Computed values

LAK run on PtAg3 in P63/mmc finished: density of states within about 0.2 eV of the Fermi level = 0.258 states/eV per atom
PBEsol run on ScInGa2N4 in P3m1 finished: computed band gap = 1.1 eV
LAK run on HfZrTi2Ta4Ge4 in Amm2 finished: density of states within about 0.4 eV of the Fermi level = 0.474 states/eV per atom
BLYP run on HfAl2 in Cmmm finished: density of states within about 0.2 eV of the Fermi level = 0.345 states/eV per atom
r2SCAN run on Mo4Cr in I4/m finished: density = 9.747 g/cm³, mean distance to the nearest neighbour = 2.660 Å, lattice constant a = 6.923 Å, lattice constant c = 3.098 Å, mean distance from the Mo site to its 14 nearest neighbours = 2.862 Å
mBEEF run on InAu2Sb in R-3m finished: formation energy = -0.2 eV per atom
LDA run on Cu3BiS4 in P-43m finished: formation energy = -0.3 eV per atom
r2SCAN+rVV10 run on SnMoS3Te in P3m1 finished: density of states within about 0.2 eV of the Fermi level = 0.115 states/eV per atom
GAM run on V2Ru in P4/mmm finished: lowest optical phonon at the zone centre (negative if imaginary) = 116.1 cm⁻¹
rVV10 run on Hf2PtS5Se in P3m1, +2% uniaxial strain along [1-100] finished: volume = 22 Å³ per atom
SCAN run on Mg2Pb2SSe3 in P3m1 finished: electron effective mass = 0.44 electron masses
PBE0 run on Al5As3Sb2 in R3m finished: computed smallest direct gap = 2.007 eV